Calculated properties

With RPBE//r2SCAN+rVV10, we obtain for the reaction InMe3 → InMe2* + Me* (dissociative adsorption) on bare β-Si3N4(0001) (1.50 nm² cell) (remark: not checked against measurements; other bonds change too) a reaction energy (from the separated reactants to the product) of -4.07 eV.
Calculations on the surface reaction CH3CH2C(O)CHCHCHCH(ads) + O(ads) → CH3CHC(O)CHCHCHCH(ads) + OH(ads) on Rh(111) with r2SCAN+rVV10//rev-vdW-DF2 (remark: the same calculation in rev-vdW-DF2 missed its lab check; the barrier may be too low, as DFT didn't follow the whole path; the slab's lower magnetic state isn't used) yield an activation barrier from the separately adsorbed reactants of 0.95 eV.
Calculations on the surface reaction CH3CH(CH3)OH(ads) → CH3CH(CH2)OH(ads) + H(ads) on Ru(0001) precovered with 1.9 ethylcyclopentadienyl groups per nm² (1.59 nm² cell) with rev-vdW-DF2 yield a C-H distance in the transition state (breaking bond) of 1.51 Å, a magnitude of the transition state's imaginary frequency (rigid slab) of 911 cm-1, a net Bader charge on the adsorbate in the transition state of -0.20 e and a zero-point correction to the forward barrier of -0.16 eV.
Calculations on Co substituting for Si (CoSi) in titanium disilicide [Cmcm] (the 4c Si site whose nearest neighbor is Si at 2.38 Å) with r²SCAN yield a relaxation volume (216-site supercell) of 0.1 Å³, a distance from the defect atom to the nearest Si atom of 2.37 Å, a displacement of the Co defect atom from the center of its site of 0.35 Å, a Bader charge of the Co defect atom of -0.39 e and a local magnetic moment of the Co defect atom along the cell's of 1.61 μB.
Calculations on the band of the Si-H stretch of SiH bonded to three Si (3 modes per cell) at the reacting site before the step Cl* + H* → HCl(g) (at two bonded surface atoms (Si-Cl and Si-H)) on otherwise H-covered Si(110) (1.3 nm² cell) with r2SCAN+rVV10 (remark: not checked against measurements; this method's intensities are noisy on Si and Ge, and weak ones by twofold or more) yield an infrared intensity (per cell, field normal to the surface) of 22 km/mol.
Calculations on the intermediate in the aqueous cleavage of the Si-Si bond of SiH(SiH3)(OH)-SiH3 (a cluster model of silicon) by acid hydrolysis with H3O⁺ (3 further explicit waters, etchant at 1 mol/L, associative path; at this point: adduct) with ωB97M-V/SMD//B3LYP-D4 (remark: a structure keeps a stray imaginary mode) yield a Si-Si Wiberg bond order (bond to the leaving group) of 0.98, an intrinsic atomic orbital charge on the central Si of 0.60 e and an intrinsic atomic orbital charge on the leaving Si of 0.40 e.
With DD-r2SCAN, we obtain for Cu on Si's site in α-quartz SiO2 [P3221] (in its lowest form at each charge) (remark: a doubtful electronic state; not checked against measurements) a relaxation volume (charge 0) of 7.8 Å³.
With PBEsol + non-self-consistent spin-orbit coupling on rescaled r2SCAN geometries, we obtain for a free-standing 0.62 nm diameter [100] nanowire of Mo [Im-3m] (6 atoms per repeat) a density of states at the Fermi level of 0.981 states/(eV atom).
With LDA, we obtain for wurtzite AlN with Mg on 25% of the cation sites and W on 8.33% of the cation sites (stress-free, one quasi-random Al32Mg12W4N48 cell) (remark: not checked against measurements) a lattice constant a of 3.188 Å and a lattice constant c of 4.999 Å.
Calculations on a Zn atom (bonded to 4 O; 3.47 Å from the defect) at an O vacancy holding one H (charge +1; as H on metal; the missing O was bonded to 2 In and 2 Zn; nearest metals Zn at 1.8 Å, In at 2.1 Å, In at 2.5 Å, Zn at 2.6 Å and In at 3.1 Å) in amorphous oxide with a metal composition of In:Ga:Zn = 3:1:2 with LAK on r2SCAN geometries (remark: such values missed their lab check; a learned potential made the glass) yield a quadrupole coupling C_Q of ⁶⁷Zn of 24.1 MHz.
Calculations on B4VY [Pbam] (r2SCAN structure, axes c < a < b) with r2SCAN + SOC yield a mean Fermi velocity of 3.00 ×10⁵ m/s.
Calculations on an O atom (bonded to 1 Ga and 3 Zn; 3.52 Å from the defect) at an O vacancy holding one H (charge -1; as H on metal; the missing O was bonded to 1 In and 2 Zn; nearest metals In at 1.7 Å, Zn at 1.8 Å, Zn at 1.9 Å, Zn at 2.5 Å and Zn at 3.2 Å) in low-density amorphous structure of InGaZnO4 at 5.24 grams per cubic centimetre with LAK on r2SCAN geometries (remark: such values missed their lab check; a learned potential made the glass; metals trap two of the electrons, and in HSE06 such forms are almost never as stable as charge +1) yield a quadrupole coupling C_Q of ¹⁷O of -2.89 MHz.